Computed values

rhombohedral Ru2NbTi (R-3m)
functional: DFT (r2SCAN)
net spin moment: 0.00 Bohr magnetons per atom

trigonal AgTmPo2 (P-3m1)
functional: r2SCAN+rVV10
remark: 4f moments left out
net spin moment: 0.00 Bohr magnetons per atom

orthorhombic Mn2GeN3 (Cmc2_1)
functional: DFT (r2SCAN)
net spin moment: 0.00 Bohr magnetons per atom

hexagonal WTi3C4 (P6_3/mmc)
functional: DFT (r2SCAN)
net spin moment: 0.00 Bohr magnetons per atom

Th3P4-type Th3As4
functional: DFT (r2SCAN)
net spin moment: 0.00 Bohr magnetons per atom

tetragonal BiAuKBr (P4/nmm)
functional: optB86b-vdW
net spin moment: 0.00 Bohr magnetons per atom

rhombohedral ordered Mg0.5Hg0.5S (R-3m)
functional: HSEsol
net spin moment: 0.00 Bohr magnetons per atom

rhombohedral WTiMgO6 (R3)
functional: DFT (r2SCAN)
net spin moment: 0.00 Bohr magnetons per atom

orthorhombic ScCuO3 (Pnma)
functional: r2SCAN+U+rVV10
net spin moment: 0.00 Bohr magnetons per atom

orthorhombic SnAuRbTe3 (Ibam)
functional: DFT (r2SCAN)
net spin moment: 0.00 Bohr magnetons per atom

cubic PtSiS (P2_13)
functional: hybrid DFT (HSE06)
net spin moment: 0.00 Bohr magnetons per atom

monoclinic Se2S (C2)
functional: DFT (r2SCAN)
net spin moment: 0.00 Bohr magnetons per atom

orthorhombic ordered FeGa0.25Al0.75 (Pmmm)
functional: DFT (r2SCAN)
net spin moment: 0.00 Bohr magnetons per atom

tetragonal Al2CO (I-42d)
functional: DFT (r2SCAN)
net spin moment: 0.00 Bohr magnetons per atom

Na2SbBr5 (C2)
functional: r2SCAN+rVV10
net spin moment: 0.00 Bohr magnetons per atom

tetragonal ordered Cd0.5Zn0.5I2 (I-4)
functional: r2SCANh
net spin moment: 0.00 Bohr magnetons per atom

CuAu-ordered GaSb0.5As0.5
functional: r2SCAN+rVV10
net spin moment: 0.00 Bohr magnetons per atom

cubic WTeI (F-43m)
functional: r2SCAN+rVV10
net spin moment: 0.00 Bohr magnetons per atom

Te2Se (P2/c)
functional: r2SCANh
net spin moment: 0.00 Bohr magnetons per atom

tetragonal In4MgAg2Te4Se4 (P-42m)
functional: r2SCAN+D4
net spin moment: 0.00 Bohr magnetons per atom

hexagonal SiO2 (P6_1)
functional: DFT (r2SCAN)
net spin moment: 0.00 Bohr magnetons per atom

tetragonal RuZrHfTe (P4/nmm)
functional: DFT (r2SCAN)
net spin moment: 0.00 Bohr magnetons per atom

monoclinic Y2LaC4 (C2/m)
functional: vdW-DF3-opt2
net spin moment: 0.00 Bohr magnetons per atom

tetragonal InIr6HfB (P4/nmm)
functional: DFT (r2SCAN)
net spin moment: 0.00 Bohr magnetons per atom